According to r²SCAN, rhombohedral Sc<sub>3</sub>Hf<sub>3</sub>NbN<sub>8</sub> [R-3m] has a bulk modulus B of 221 GPa. At the r²SCAN level, monoclinic Zr<sub>4</sub>Co<sub>2</sub>In<sub>4</sub>Sn [P2/m] shows a bulk modulus B of 101 GPa. At the r²SCAN level, orthorhombic TiCuGe [Pnma] shows a bulk modulus B of 148 GPa. At the r²SCAN level, tetragonal LaHfIr<sub>2</sub>Zn [I-4m2] shows a bulk modulus B of 135 GPa.